DFT results

[DFT (r2SCAN)] Ir2Si-terminated MnP-type IrSi(101) / 7 atomic planes of N-terminated rock-salt TiN(111) / Ir2Si-terminated MnP-type IrSi(101) junction, bottom-to-top order, 4:14:4 commensurate interface supercell (surface cells per layer), max. strain 1.5%, layer-to-layer twist of close-packed rows 9°, then 9°, top and bottom electrodes aligned (remark: an idealized interface): d_interlayer (bottom IrSi/TiN) = 1.76 angstrom, nearest-neighbor Si-N distance (shortest) across the lower TiN/IrSi interface = 1.75 angstrom, nearest-neighbor Si-Ti distance (shortest) across the lower TiN/IrSi interface = 2.78 angstrom, nearest-neighbor Ir-N distance (shortest) across the lower TiN/IrSi interface = 1.96 angstrom, nearest-neighbor Ir-Ti distance (shortest) across the lower TiN/IrSi interface = 2.80 angstrom
[DFT (r2SCAN)] junction of (111)-oriented fcc iridium with (0001)-oriented C40-phase VSi2, from bottom to top, 3:1 cell coincidence, strain no more than 2%, close-packed rows aligned (remark: an idealized interface): vertical spacing between the top Ir plane and the bottom VSi2 plane = 2.10 angstrom, shortest interfacial Ir–Si bond length, lower Ir to upper VSi2 = 2.34 angstrom, shortest interfacial Ir–V bond length, lower Ir to upper VSi2 = 2.60 angstrom
[DFT (r2SCAN)] Ru (hcp)/ZrN (rock salt, 4 atomic layers)/Ru (hcp) stack in the (0001)/(001)/(0001) orientation, lowest layer named first, shared in-plane supercell holding 5:3:5 surface cells, peak strain 1.4%, angle between close-packed rows across the lower interface 14°, across the upper 14° (remark: an idealized interface): interfacial interlayer distance at the lower Ru/ZrN interface = 2.47 angstrom, nearest-neighbour Ru–N spacing (minimum) between the underlying Ru and the ZrN = 2.32 angstrom, nearest-neighbour Ru–Zr spacing (minimum) between the underlying Ru and the ZrN = 2.56 angstrom
[DFT (r2SCAN)] MnP-type NiSi(010) / CsCl-type RhAl(110) junction, stacking from bottom to top, 4:9 coincidence cell, strain ≤ 2.1%, close-packed rows rotated by 9° from one crystal to the next (remark: an idealized interface): interlayer spacing (between the lower NiSi and the upper RhAl) = 2.12 Å, shortest Si(lower NiSi)–Al(upper RhAl) interatomic distance = 2.48 angstrom, shortest Si(lower NiSi)–Rh(upper RhAl) interatomic distance = 2.31 angstrom, shortest Ni(lower NiSi)–Al(upper RhAl) interatomic distance = 2.39 angstrom, shortest Ni(lower NiSi)–Rh(upper RhAl) interatomic distance = 2.55 angstrom
[DFT (r2SCAN)] junction of (111)-oriented fcc copper with (001)-oriented B20-phase PdAl, stacking from bottom to top, 17:4 coincidence cell, strain ≤ 1.7%, close-packed rows rotated by 5° from one crystal to the next (remark: an idealized interface): vertical spacing between the top Cu plane and the bottom PdAl plane = 2.39 angstrom, shortest interfacial Cu–Al bond length, lower Cu to upper PdAl = 2.37 angstrom, shortest interfacial Cu–Pd bond length, lower Cu to upper PdAl = 2.46 angstrom
[DFT (r2SCAN)] bcc W(110) / 1 atomic plane of bcc Mo(110) / bcc W(110) junction, ordered bottom → top, strained ≤0.4%, close-packed directions in parallel (remark: an idealized interface): interlayer spacing at the Mo/top W interface = 2.23 angstrom, closest Mo–W contact distance between the Mo and the overlying W = 2.74 angstrom
[DFT (r2SCAN)] C54 TiSi2(001) / 7 atomic planes of Ta-terminated rock-salt TaN(111) / C54 TiSi2(001) junction, bottom/middle/top, coincidence cell of 3:7:3 surface cells, strained by ≤ 0.4%, close-packed rows at 18° (middle vs bottom) and 18° (top vs middle), c > b > a (remark: an idealized interface; a lower structure may exist): d_interlayer (bottom TiSi2/TaN) = 2.26 angstrom, nearest-neighbor Si-N distance (shortest) across the lower TaN/TiSi2 interface = 3.46 angstrom, nearest-neighbor Si-Ta distance (shortest) across the lower TaN/TiSi2 interface = 2.46 angstrom, nearest-neighbor Ti-N distance (shortest) across the lower TaN/TiSi2 interface = 3.72 angstrom, nearest-neighbor Ti-Ta distance (shortest) across the lower TaN/TiSi2 interface = 2.67 angstrom
[DFT (r2SCAN)] the fcc Cu(111) / 2 atomic planes of bcc Mo(110) / fcc Cu(111) junction, listed from the bottom up, matched at 10:8:10 surface cells, strained by up to 1.1%, each crystal's close-packed rows turned from the last one's by 6° then 6°, the two leads twinned (remark: an idealized interface): interlayer spacing at the Mo/top Cu interface = 2.26 angstrom, closest Mo–Cu contact distance between the Mo and the overlying Cu = 2.63 angstrom
[DFT (r2SCAN)] NiSi(010) (MnP-type) / TaN(111) (rock-salt, 7 atomic layers, N-terminated) / NiSi(010) (MnP-type) stack, lowest layer named first, shared in-plane supercell holding 3:10:3 surface cells, peak strain 2.3%, angle between close-packed rows across the lower interface 7°, across the upper 7° (remark: an idealized interface; a layer is distorted or partly rebuilt): TaN/NiSi interfacial spacing (NiSi on top) = 1.87 angstrom, shortest N–Si interatomic distance at the upper NiSi/TaN interface = 1.80 angstrom, shortest N–Ni interatomic distance at the upper NiSi/TaN interface = 1.95 angstrom, shortest Ta–Si interatomic distance at the upper NiSi/TaN interface = 2.46 angstrom, shortest Ta–Ni interatomic distance at the upper NiSi/TaN interface = 2.65 angstrom
[DFT (r2SCAN)] the hcp Ru(0001) / C40 NbSi2(0001) junction, listed from the bottom up, matched at 3:1 surface cells, strained by up to 1.2%, close-packed rows parallel (remark: an idealized interface; a lower structure may exist): vertical spacing between the top Ru plane and the bottom NbSi2 plane = 2.12 angstrom, shortest interfacial Ru–Si bond length, lower Ru to upper NbSi2 = 2.36 angstrom, shortest interfacial Ru–Nb bond length, lower Ru to upper NbSi2 = 2.68 angstrom
[r2SCAN+rVV10] fcc Ir(111) / one sheet of graphene / fcc Ir(111) junction, listed from the bottom up, matched at 13:16:13 surface cells, strained by up to 0.2%, each crystal's close-packed rows turned from the last one's by 14° then 14°, the two leads aligned, taking the sheet's zigzag rows (remark: an idealized interface; a layer is distorted or partly rebuilt; a lower structure may exist): interlayer spacing (between the lower Ir and the graphene) = 2.49 Å, shortest Ir-C distance (between the lower Ir and the graphene) = 2.12 Å
[DFT (r2SCAN)] C54 TiSi2(001) / 4 atomic planes of hcp Ti(0001) / bcc Mo(110) junction, bottom/middle/top, coincidence cell of 7:19:21 surface cells, strained by ≤ 2.9%, close-packed rows at 11° (middle vs bottom) and 0° (top vs middle), c > b > a (remark: an idealized interface; a lower structure may exist): interlayer spacing (between the lower TiSi2 and the Ti) = 2.13 Å, smallest nearest-neighbour Si–Ti separation between the lower TiSi2 crystal and the titanium = 2.49 angstrom, shortest Ti-Ti distance (between the lower TiSi2 and the Ti) = 2.64 Å